First-principles data

Q: What does r²SCAN+rVV10 give for RbPd4S2 (space group Cmmm)?
A: The majority-minus-minority spin polarisation of the current is 5 %, the root mean square Fermi velocity is 2.50 10⁵ m/s, the smallest principal plasma frequency is 0.90 eV, the bulk resistivity times mean free path, ρ<sub>0λ</sub> is 22.9 10⁻¹⁶ Ω m², the ρ<sub>0λ</sub> along the optimal transport axis is 15.6 10⁻¹⁶ Ω m² and the resistivity scaling figure of merit ρ<sub>0</sub> × λ (worst axis) is 107.7 10⁻¹⁶ Ω m².

Q: What does r2SCAN meta-GGA give for Ca3 In2 N4 (space group C2/c)?
A: The V/N is 15.7 A^3/atom.

Task: estimate the HSE06 hybrid DFT result for Cd5 Li4 O27 V8 (space group P3).
Answer: computed smallest direct band-gap energy E<sub>g</sub>,dir 2.19 eV

Task: estimate the anisotropic Eliashberg theory in PBEsol result for pyrite-type RhS<sub>2</sub>.
Answer: critical temperature within the anisotropic Migdal–Eliashberg formalism 23.0 K

Q: What does r²SCAN+rVV10 give for I2 N2 Th1 Zr1 (space group Pmmn) (remark: or more)?
A: The m*<sub>e</sub> along the heaviest axis is 50 mₑ and the largest principal effective mass of holes is 50 mₑ.

Q: What does r²SCAN+rVV10 give for Hg1 I1 Na1 (space group Cmcm)?
A: The mass per unit volume is 6.32 g/cm³, the formation energy with respect to competing phases is 60 meV atom⁻¹, the cohesive energy is 2.03 eV per atom and the N(E<sub>F</sub>) is 0.09 per eV per atom.

Task: estimate the r2SCAN meta-GGA result for Ta2CuBe3 (space group R-3m).
Answer: formation energy per atom -0.16 eV per atom

Task: estimate the r²SCAN+rVV10 with independent particles and HSE06's gap, at long wavelengths result for Br5 Ga1 Sn2 (space group P2<sub>1</sub>/c).
Answer: static birefringence Δn (IPA) 0.080 and static refractive index in the independent-particle approximation 2.32

Task: estimate the DFT (PBEsol) result for Ga1 O2 Pd1 (space group R-3m).
Answer: lowest principal resistivity ρ<sub>min</sub> at room temperature (phonon scattering only) 3.36 micro-ohm cm, electrical resistivity anisotropy ratio (max/min) 19.65, ρ<sub>ph</sub>(77 K) from Ziman's resistivity formula 0.76 micro-ohm cm, phonon-limited temperature coefficient of resistivity α (300 K) 0.40 % per K, τ<sub>Drude</sub>(300 K) 67.6 fs and Drude plasma frequency ω<sub>p</sub> from PBEsol 3.84 eV

Task: estimate the r²SCAN+rVV10 result for I3 Mg1 Rb1 (space group R-3).
Answer: incompressibility 17 GPa

Task: estimate the r2SCAN meta-GGA result for Be3 Te4 Zn1 (space group P-43m).
Answer: mass per unit volume 5.19 g/cm³, formation energy with respect to competing phases 17 meV atom⁻¹ and cohesive energy 3.22 eV per atom

Task: estimate the r²SCAN+rVV10 result for hexagonal ZrRuP.
Answer: V/N 15.1 A^3/atom